DFT results

| compound | space group | case | method | formation energy [eV] |
|---|---|---|---|---|
| Y3BiO6 | Ia-3, No. 206 | neutral V_Bi, Bi-rich | DFT-r2SCAN | 4.55 |
| ScRh2Ga | Fm-3m, No. 225 | neutral V_Ga, Ga-rich | DFT-r2SCAN | 3.54 |